Computed values

WF6 adsorbed on bare Nb(110), coverage 0.81 per nm², intact; r²SCAN+rVV10 (remark: this method missed its lab check; partly dissociated, with a bond stretched by over 18%; at best metastable, as a reacted form is lower in r2SCAN+rVV10); binding energy to the surface (negative if bound) -3.16 eV
ZrHfO4 (space group Pc, no. 7), Rh on the Hf site, overall spin moment 0 μB when the defect charge is -3, 1 μB when it is -4, metastable arrangement when it is -3; r2SCAN (remark: it has rearranged away from the named sites; one charge is never the lowest (negative U)); generalised configuration coordinate offset ΔQ between the -3 and -4 charge states 4.37 amu^½ Å; maximum atomic displacement between charge states -3 and -4 0.54 angstrom
F on O's site in amorphous InGaZnO4 (cooled at 270 K/ps), at an O site originally bonded to Ga at 1.84 Å, Zn at 2.05 Å, In at 2.14 Å, Zn at 2.18 Å; HSE06 (relaxed in HSE06) (remark: a learned potential made the glass; not checked against measurements; one site in one model); Fermi level, counted upwards from the conduction band minimum, at which the ion takes two electrons and parts into a neutral O vacancy and a distant ion (charge +1) 0.34 eV
a single Re adatom on Rh(100); transition-state theory on PBEsol with r²SCAN+rVV10's prefactor (remark: the same calculation in r2SCAN+rVV10 missed its lab check on barriers; the adatom is metastable, as it's lower once it enters or rearranges the surface); k_hop per path along the easiest direction (T = 25 °C) 8.8e-16 s⁻¹; k_hop per path along the easiest direction (T = 100 °C) 3e-10 s⁻¹; k_hop per path along the easiest direction (T = 250 °C) 0.00061 s⁻¹; k_hop per path along the easiest direction (T = 400 °C) 1.9 s⁻¹
Si2Cl6* → 2 SiCl3* at the Si-terminated Mo3Si(110) surface covered beforehand by 3.0 CO per square nanometre, lateral cell area: 1.35 nm²; optB88-vdW//rev-vdW-DF2 (remark: the same calculation in rev-vdW-DF2 missed its lab check on clean surfaces' barriers; any barrier to entering the layer is left out; DFT didn't follow the whole path); transition-state energy referenced to the vapor-phase reactant -0.27 eV
Al3InP4 (space group P-43m, no. 215), interstitial Mg atom, atomically ordered alloy, each species in equilibrium with its pure elemental phase; rev-vdW-DF2 with HSE06 band edges (remark: a lower state may be missing; not checked against measurements); formation energy (EF = Eg/2) 1.15 eV; energetically most favorable charge state, Fermi level halfway between VBM and CBM 2 e
sinoite (Si2N2O), complex formed by P on the Si site and Al on the Si site, charge +1, spin 1/2, about C1 symmetry, nucleus: Al with 1 O at 1.74 Å and 3 N at 1.79 to 1.92 Å, part of the defect, 1.92 Å from the atom with the most spin; r²SCAN on HSE06 geometries (remark: the isotropic part lacks core polarization); a_iso(²⁷Al) -21.5 MHz; ²⁷Al anisotropic hyperfine constant b (A∥ = a + 2b) 0.45 MHz
the aqueous cleavage of the Ge-Ge bond of GeH(OH)2-GeH3 (a cluster model of germanium) by F⁻ with NH4⁺, 3 further explicit waters, etchant at 1 mol/L, its parts already together, direct path with no adduct; r²SCAN-D4/SMD//B3LYP-D4 (remark: this method missed its lab check; the change with temperature is unreliable; ωB97M-V's barriers for Ge and SiGe are far above those from measured etch rates); decadic logarithm of the Eyring–Polanyi rate per bond in s⁻¹ at 80 °C with the pre-formed etchant complex at 1 mol dm⁻³ -5.4